With AM05, we obtain for RuNiGe2 [P21] (remark: doubtful: it includes the strain energy of another functional's geometry) an enthalpy of formation of -0.3 eV/atom.
With LDA, we obtain for InScGa2O6 [R3] an electron band mass of 0.30 m₀.
Calculations on the (110) surface of Fe2PtPd [P4/mmm] (3.8 Å film) with PBE yield a workfunction of 4.8 eV.
Calculations on the (010) face of CaLaCu₄Ge₄ [C2/m, monoclinic] (slab thickness = 6.3 Å) with PBE yield a theoretical energy band gap of 0.0 eV.
Calculations on the (11-20) surface of Hf2CN [R-3m] (4.8 Å film) with r2SCAN yield a workfunction of 3.4 eV.
With PBE, we obtain for Ta₃Nb₃C₄N₂ [C2, monoclinic] a V/N of 12 A^3/atom.
With LDA, we obtain for MoGeSi [I4mm] a V/N of 14 A^3/atom.
With rSCAN, we obtain for Ca₂TiSnO₆ [P4/mmm, tetragonal] a theoretical energy band gap of 3.4 eV.
With PBEsol, we obtain for ordered In₀.₂Ga₀.₈As [R3m, rhombohedral] a V/N of 24 A^3/atom.
Calculations on ZrSnS₂Se₂ [P2/m, monoclinic] with PBE+D3(BJ) yield a lattice parameter a of 5.896 Å, a b-axis length of 3.697 Å, a c-axis length of 6.481 Å, a ρ of 5.080 g/cm³, a ⟨d_NN⟩ of 2.619 Å and an angle β between the conventional lattice vectors a and c of 91.85 degrees.
With PBEsol, we obtain for the (100) face of CoFe [Cmmm, orthorhombic] (slab thickness = 7.0 Å) a workfunction of 4.2 eV.
Calculations on Sb substituting for Hg in CdHgSSe [R3m, rhombohedral] (-1.5% biaxial strain in the (0001) plane (indexed on the ordered cell), 1 in 7) with PBE yield a theoretical largest gap near E_F of 0.640 eV and a theoretical gap between the highest occupied and lowest unoccupied levels of 0.000 eV.